Computed values

Calculations on wurtzite AlN with Nd on 4.17% of the cation sites (stress-free, one quasi-random Al46Nd2N48 cell, single domain) with HSE06 (remark: the same calculation in r2SCAN+rVV10 missed its lab check) yield a piezoelectric constant d33 of 5.9 pm/V, a piezoelectric constant d31 of -2.4 pm/V, a piezoelectric constant d15 of -3.4 pm/V and a piezoelectric constant d33,f of a clamped film (along c) of 4.33 pm/V.

Calculations on a vacancy of Ge next to a vacancy of Ge in diamond-cubic Ge in Fd-3m (at the measured lattice, charge -1, spin 1/2, about Cs symmetry, nucleus: Ge with 3 Ge at 2.47 to 2.49 Å, 4.39 Å from the atom with the most spin) with PBEsol on HSE06 geometries (remark: this charge is never the stable one; another electronic state than HSE06's; may be spin-contaminated) yield a net spin on the atom (in its Voronoi cell) of 0.000 electrons.

Calculations on gaseous TaBr⁺ (cation of: tantalum monobromide) with ωB97M-V//ωB97X-D3(BJ) yield a ground-state spin multiplicity of 4.

Calculations on HfI4 adsorbed on a full inhibitor layer of butylphosphonic acid (bound by BuPO3H2 + OH* → PC4H10O3* + H2O; 3.3 per nm²) on amorphous HfO2 surface bearing 6.7 OH groups per nm² (A = 1.19 nm² per cell) with rev-vdW-DF2//r2SCAN+rVV10 (remark: not checked against measurements; one patch of a glass that a learned potential made) yield a molecular adsorption energy (negative if bound) of -0.53 eV.

Calculations on gaseous Al(CH3)Cl2 with PBE0-D3(BJ) yield a Al-C distance (centre to ligand) of 1.927 Å, a Al-Cl distance (centre to ligand) of 2.09 Å, an intrinsic atomic orbital charge on the central Al of 1.09 e and a Bader charge on the central Al of 2.35 e.

Calculations on an O atom (bonded to 3 Ga at 1.81 to 2.02 Å) in amorphous Ga-Zn oxide (Ga:Zn = 5:1) (defect-free, quenched sample 1) with r2SCAN with semicore states (remark: such values missed their lab check; a learned potential made the glass) yield a quadrupole coupling C_Q of ¹⁷O of 5.51 MHz.

Calculations on the reaction NH2NH* → NHNH* + H* on Ir(211) with RPBE//rev-vdW-DF2 (remark: not checked against measurements) yield a reaction energy (each species adsorbed separately) of -0.76 eV.

Calculations on the third transition state in the aqueous cleavage of the Si-O bond of Si(OH)2F-OSi(OH)3 (a cluster model of SiO2) by HF with H3O⁺ (3 further explicit waters, etchant at 1 mol/L, its parts already together, associative path; at this point: Si-O breaks) with ωB97M-V/SMD//B3LYP-D4 yield a Si-O Wiberg bond order (bond to the leaving group) of 0.10, an intrinsic atomic orbital charge on the central Si of 2.06 e and an intrinsic atomic orbital charge on the leaving O of -0.89 e.

Calculations on 4H-SiC (P63mc) doped with indium to 1.0×10²¹ cm⁻³ (2.08% of the carbon sites) (periodically repeated neutral dopants, h site coordinated by 4 Si, r2SCAN lattice constants of the pristine host, site symmetry 3m, no SOC) with LAK on r2SCAN geometries (remark: not checked against measurements; another form is close in energy, and other methods may prefer it) yield a shift of the valence band edge on doping (aligned at the host's cores) of -0.172 eV, a spectral weight kept by the valence band edge of 78 %, a share of the valence band edge on In of 1.4 %, a spin splitting of the valence band edge (minority minus majority) of 0.022 eV, a shift of the conduction band edge on doping (aligned at the host's cores) of -0.009 eV and a spectral weight kept by the conduction band edge of 92 %.

With HSE06 on r2SCAN+rVV10 geometries, we obtain for tetragonal (P42/nmc) ZrO2 doped with 6.25 at.% Ti (cation basis) (epitaxial constraint: polar phase (111), biaxial strain -3%, orientation of lowest energy for this phase, 1 SQS, Zr30Ti2O64) (remark: not checked against measurements; the tetragonal cell is distorted, and is tetragonal only on average) a highest filled level relative to the polar Pca21 film's (aligned at the anions) of -0.16 eV and a lowest empty level relative to the polar Pca21 film's (aligned at the anions) of 0.13 eV.

With CCSD(T)//ωB97X-D3(BJ), we obtain for the gas-phase dissociative ionization e⁻ + nPrNH2 → CH3CH2CHNH2 + H⁺ + 2 e⁻ (parent molecule: propylamine) a thermochemical threshold energy at 0 K of 17.51 eV.

With PBEsol, we obtain for monoclinic (P21/c) ZrO2 with Y on 6.25% of the cation sites and compensating vacancies on 1.56% of the O sites (clamped to the polar phase's (001) plane at -2% biaxial strain, in its own lowest orientation, one quasi-random Zr30Y2O63 cell) (remark: not checked against measurements) a mean static permittivity (at fixed strain) of 19.2, a static permittivity normal to the film (at fixed strain, with its long axis along the film's normal and its twofold axis in the film's plane) of 16.6, a mean optical permittivity of 5.23, a lowest principal static permittivity (at fixed strain) of 16.4, a middle principal static permittivity (at fixed strain) of 20.0 and a highest principal static permittivity (at fixed strain) of 21.1.